Simulation summary

Cd<sub>3</sub>Hg<sub>3</sub>Se<sub>2</sub>STe<sub>3</sub> (Cm), neutral antisite tellurium on the selenium sublattice, vs. pure elements, 36 atoms/cell by r²SCAN (remark: doubtful: it includes the strain energy of another functional's geometry) → defect formation energy 0.24 eV
α-germanium monotelluride (R3m), (11-20)-oriented surface, 16.9 Å thin film by HSE06@PBE → ionization potential 4.96 eV
AlGa3N4 (Pm-3m) by LDA → birefringence (extraordinary less ordinary index) 0.000
MoFe<sub>2</sub>B<sub>4</sub>, (001)-oriented film, t ≈ 12 Å, outermost Fe atoms replaced with V by GGA-PBEsol → density of states within about 0.2 eV of the Fermi level 0.669 states/eV per atom, spin polarisation near the Fermi level -19.89 %, largest spin moment on one atom 0.839 μB
LiNbS3 (R3c) by GGA-PBEsol → mean electron mass 0.58 electron masses
AlBN2 (P3m1), (11-20) surface, 10.0 Å film by GGA-PBE (remark: doubtful: it includes the strain energy of another functional's geometry) → surface energy 0.90 J/m²
Al7P2As5 (R3m), Sn substituting for Al (site 1 of 7), 1 in 21 by GGA-PBE → substitution energy 1.80 eV
Heusler VCo<sub>2</sub>Si, (1 1 0)-oriented surface, 4.0 Å thin film by RPBE → net moment 0.22 μB per atom
CrRuCuIn (P4mm), (1 1 0)-oriented surface, 6.8 Å thin film by PET-OMat-S (machine-learned potential) (remark: not the ground state) → surface energy 1.28 J/m²
MoPt2-type VPt<sub>2</sub>, (0 1 0)-oriented surface, 5.7 Å thin film by PET-OMat-S (machine-learned potential) → surface energy 2.53 J/m²
D019 Mg<sub>3</sub>Sn by LDA → density of states within about 0.4 eV of the Fermi level 0.428 states/eV per atom
ordered Cd<sub>0.5</sub>Zn<sub>0.5</sub>O (P3m1), neutral antisite cadmium on the zinc sublattice (site 3 of 3), vs. pure elements, 36 atoms/cell by LDA (remark: doubtful: it includes the strain energy of another functional's geometry) → defect formation energy 0.68 eV
InGaN2 (R-3m), (010) surface, 9.5 Å film by LDA (remark: doubtful: it includes the strain energy of another functional's geometry) → surface energy 1.62 J/m²
K<sub>6</sub>Cl<sub>5</sub>Br (P2/m), (1 1 0)-oriented surface, 3.9 Å thin film by GGA-PBE → surface energy 0.26 J/m²
ordered K<sub>1.5</sub>Na<sub>1.5</sub>BS<sub>3</sub> (P-1), substitutional selenium on the sulfur site (site 2 of 3), 1 out of 12 by GGA-PBEsol → lattice constant a 6.865 Å, lattice constant b 7.114 Å, lattice constant c 8.714 Å, mean distance from the doped site to its nearest neighbour 1.997 Å, change in volume per atom 2.167 %
LaPd<sub>2</sub>Ge<sub>2</sub> (I4/mmm), substitutional gallium on the germanium site, 25% Ga doping by GGA-PBEsol → density of states within about 0.4 eV of the Fermi level 0.630 states/eV per atom
NaLi3B4O8 (P1) by SevenNet-l3i5 (machine-learned potential) → shear modulus (Hill average) 23.84 GPa, Young's modulus (Hill average) 61.91 GPa, highest zone-centre vibration of the computed cell 1437 cm⁻¹, Poisson's ratio (Hill average) 0.298, longitudinal speed of sound in a polycrystal 6.370 km/s, transverse speed of sound in a polycrystal 3.415 km/s
MoReS<sub>3</sub>Se (Pm) by PBE+D3(BJ) → density of states within about 0.2 eV of the Fermi level 0.454 states/eV per atom
ilmenite LN by HSE06@PBE → calculated band gap 5.88 eV [experimental value: LiNbO3 (ferroelectric, R3c): optical gap 3.78 eV (direct, optical absorption)]
HgZn3S2Se2 (P1) by PET-OMat-S+D3(BJ) (machine-learned potential) → volume 22.5 Å³ per atom
rhombohedral elemental bismuth, (10-11)-oriented surface, 11.3 Å thin film by LDA → surface energy 0.40 J/m² [experimental value: Bi (phase not stated): mean surface energy 0.5 J/m² (513 K)]
TiSnS<sub>4</sub> (Imma), (1 1 0)-oriented surface, 5.0 Å thin film by GGA-PBEsol → mean distance to the nearest neighbour 2.345 Å, distance between the film's outermost nuclei 3.130 Å, shortest distance between two atoms 2.271 Å
In<sub>4</sub>AlGaN<sub>6</sub> (Cm), neutral native nitrogen interstitial, 36-site supercell by LDA → net spin moment of the cell 1.074 μB, largest spin moment on one atom 0.540 μB
C (Fd-3m), B substituting for C, 1 in 32 by r2SCAN+D3(BJ) (remark: doubtful) → net spin moment of the cell 0.000 μB, largest spin moment on one atom 0.000 μB